Simulation summary

formula; space group; system; method; remark; result
CSi; P6_3mc; N on C's site at the Si core of the Frank partial of vacancy type, 4H polytype, b = 1/4[0001], ξ along ⟨11-20⟩, faulted (0001) plane, lowest-energy core among those searched, 12.3 Å line length per defect; r2SCAN meta-GGA; this method missed its lab check in Si; binding energy to the dislocation (positive if they attract, charge +1) 0.40 eV
Si; Fd-3m; N on Si's site at the perfect 60° dislocation, Burgers vector 1/2⟨110⟩, line along ⟨110⟩, glide plane (111), core structure: glide set, with a 5/7 ring and its core atoms paired along the line, one defect per 15.4 Å of line; r2SCAN meta-GGA; this method missed its lab check; "binding energy to the dislocation (positive if they attract, Fermi level 0.21 eV above the valence band) 2.14 eV; binding energy to the dislocation (positive if they attract, Fermi level 0.34 eV above the valence band) 2.14 eV"
Co; P6_3/mmc; Ti on Co's site at the prismatic ⟨a⟩ edge dislocation, 1/3⟨11-20⟩(1-100) slip system, line direction ξ = [0001], 1 defect per 8.2 Å of line length; RPBE; the same calculation in r2SCAN missed its lab check in other metals; binding energy to the dislocation (positive if they attract) 0.90 eV
InP; F-43m; Ge on In's site at the P core of the Lomer edge dislocation, Burgers vector 1/2⟨110⟩, line along ⟨110⟩, glide plane (001), core structure: 5/7 ring, one defect per 16.7 Å of line; r2SCAN meta-GGA; "this method missed its lab check in Si; includes the potential of a charged line, which depends on the cell; the crystal between the cell's cores is strongly sheared"; binding energy to the dislocation (positive if they attract, charge +1) 0.60 eV
GaP; F-43m; interstitial Li at the Ga core of the 30° Shockley partial, Burgers vector 1/6⟨112⟩, line along ⟨110⟩, glide plane (111), core structure: glide set, with its core atoms paired along the line, one defect per 15.4 Å of line; r2SCAN meta-GGA; "this method missed its lab check in Si; includes the potential of a charged line, which depends on the cell"; binding energy to the dislocation (positive if they attract, charge +1) 0.78 eV
GaSb; F-43m; Cd on Ga's site at the Sb core of the 30° Shockley partial, Burgers vector 1/6⟨112⟩, line along ⟨110⟩, glide plane (111), core structure: glide set, with its core atoms paired along the line, one defect per 17.3 Å of line; HSE06 on r²SCAN geometries; "the same calculation in r2SCAN missed its lab check in Si; includes the potential of a charged line, which depends on the cell; an electronic state is unsure"; "binding energy to the dislocation (positive if they attract, Fermi level 0.1 eV above the valence band) 0.44 eV; binding energy to the dislocation (positive if they attract, Fermi level 0.65 eV above the valence band) 0.44 eV"
AsB; F-43m; Fe on B's site at the As core of the 90° Shockley partial, Burgers vector 1/6⟨112⟩, line along ⟨110⟩, glide plane (111), core structure: glide set, with the double-period reconstruction, one defect per 13.5 Å of line; r2SCAN meta-GGA; "this method missed its lab check in Si; the core shifts or is rebuilt, so it depends on the defects' spacing; includes the potential of a charged line, which depends on the cell; an electronic state is unsure"; "binding energy to the dislocation (positive if they attract, Fermi level 0.11 eV above the valence band) 2.05 eV; binding energy to the dislocation (positive if they attract, Fermi level 0.54 eV above the valence band) 3.06 eV"
Ag; Fm-3m; Cr on Ag's site at the 1/2⟨110⟩ edge dislocation, b = 1/2⟨110⟩, line direction ⟨112⟩, slip plane (111), defect spacing of 9.9 Å along the line; DFT (PBEsol); "the same calculation in r2SCAN missed its lab check; only the best place tried, as it's hardly bound or is repelled"; binding energy to the dislocation (positive if they attract) 0.00 eV
Ge; Fd-3m; Mn on Ge's site at the 90° Shockley partial, Burgers vector 1/6⟨112⟩, line along ⟨110⟩, glide plane (111), core structure: glide set, with the single-period reconstruction, one defect per 16.1 Å of line; HSE06 on r²SCAN geometries; "the same calculation in r2SCAN missed its lab check in Si; the clean core has a lower form, which was corrected for; an electronic state is unsure"; "binding energy to the dislocation (positive if they attract, Fermi level at mid-gap, charge -1 at the core and -2 in the bulk) 1.17 eV; binding energy to the dislocation (positive if they attract, charge 0) 1.22 eV; binding energy to the dislocation (positive if they attract, charge -1) 1.22 eV"
AlAs; F-43m; In on Al's site at the As core of the 30° Shockley partial, Burgers vector 1/6⟨112⟩, line along ⟨110⟩, glide plane (111), core structure: glide set, with its core atoms paired along the line, one defect per 16.1 Å of line; HSE06 on r²SCAN geometries; the same calculation in r2SCAN missed its lab check in Si; "binding energy to the dislocation (positive if they attract, Fermi level 0.68 eV above the valence band) 0.19 eV; binding energy to the dislocation (positive if they attract, Fermi level 1.34 eV above the valence band) 0.21 eV"